DFT results

O-site Cl dopant in amorphous InGaZnO (In/Ga/Zn = 3/2/1), at an O site originally bonded to Ga at 1.88 Å, Ga at 1.89 Å, In at 2.25 Å, In at 2.29 Å by HSE06 (relaxed in HSE06) (remark: a learned potential made the glass; not checked against measurements; one site in one model) → reaction energy for filling the oxygen vacancy with ½Cl2 (charge state 0 → +1, Fermi level at the CBM, negative if favorable) -0.85 eV, reaction energy for filling the oxygen vacancy with ½Cl2 (charge state +2 → +1, Fermi level at the CBM, negative if favorable) -1.32 eV
O-site F dopant in amorphous InGaZnO (In/Ga/Zn = 5/1/6), at an O site originally bonded to In at 2.03 Å, Zn at 2.05 Å, In at 2.09 Å, Zn at 2.44 Å by HISS (remark: a learned potential made the glass; not checked against measurements; one site in one model) → reaction energy for filling the oxygen vacancy with ½F2 (charge state 0 → +1, Fermi level at the CBM, negative if favorable) -4.04 eV, reaction energy for filling the oxygen vacancy with ½F2 (charge state +2 → +1, Fermi level at the CBM, negative if favorable) -4.78 eV
F-doped amorphous In-Zn-O (one F_O, In:Zn = 1:1), at an O site originally bonded to Zn at 1.93 Å, Zn at 1.95 Å, In at 2.05 Å, Zn at 2.18 Å by DD-PBE0 (remark: a learned potential made the glass; not checked against measurements; one site in one model) → reaction energy for filling the oxygen vacancy with ½F2 (charge state 0 → +1, Fermi level at the CBM, negative if favorable) -3.85 eV, reaction energy for filling the oxygen vacancy with ½F2 (charge state +2 → +1, Fermi level at the CBM, negative if favorable) -4.02 eV
Cl-doped amorphous In-Zn-O (one Cl_O, In:Zn = 2:1), at an O site originally bonded to Zn at 2.07 Å, Zn at 2.10 Å, In at 2.17 Å, In at 2.32 Å by r²SCAN (remark: a learned potential made the glass; not checked against measurements; one site in one model) → reaction energy for filling the oxygen vacancy with ½Cl2 (charge state +2 → +1, Fermi level at the CBM, negative if favorable) -1.82 eV
F on O's site in amorphous In-Ga-Zn oxide (In:Ga:Zn = 2:1:1), at an O site originally bonded to Ga at 1.79 Å, Zn at 1.93 Å, In at 2.08 Å by r²SCAN (remark: a learned potential made the glass; not checked against measurements; one site in one model) → reaction energy for filling the oxygen vacancy with ½F2 (charge state 0 → +1, Fermi level at the CBM, negative if favorable) -4.97 eV, reaction energy for filling the oxygen vacancy with ½F2 (charge state +2 → +1, Fermi level at the CBM, negative if favorable) -4.86 eV
O-site Cl dopant in amorphous InGaZnO (In/Ga/Zn = 4/2/3), at an O site originally bonded to Ga at 1.82 Å, Zn at 1.97 Å, Zn at 2.02 Å, In at 2.26 Å by HSE06 (relaxed in HSE06) (remark: a learned potential made the glass; not checked against measurements; one site in one model; includes a lasting rearrangement of the glass) → reaction energy for filling the oxygen vacancy with ½Cl2 (charge state 0 → +1, Fermi level at the CBM, negative if favorable) -1.64 eV, reaction energy for filling the oxygen vacancy with ½Cl2 (charge state +2 → +1, Fermi level at the CBM, negative if favorable) -1.31 eV
amorphous InGaZnO4 with one O atom replaced by N, at an O site originally bonded to In at 2.05 Å, In at 2.06 Å, In at 2.12 Å by HSE06 (remark: a learned potential made the glass; not checked against measurements, and a related check on crystals missed; one site in one model) → reaction energy for filling the oxygen vacancy with ½N2 (charge state 0 → -1, Fermi level at the CBM, negative if favorable) 0.77 eV, reaction energy for filling the oxygen vacancy with ½N2 (charge state +2 → -1, Fermi level at the CBM, negative if favorable) 0.90 eV
amorphous Ga2O3 with one O atom replaced by F, at an O site originally bonded to Ga at 1.83 Å, Ga at 1.93 Å, Ga at 1.95 Å by r²SCAN (remark: a learned potential made the glass; not checked against measurements; one site in one model) → reaction energy for filling the oxygen vacancy with ½F2 (charge state 0 → +1, Fermi level at the CBM, negative if favorable) -4.57 eV, reaction energy for filling the oxygen vacancy with ½F2 (charge state +2 → +1, Fermi level at the CBM, negative if favorable) -5.11 eV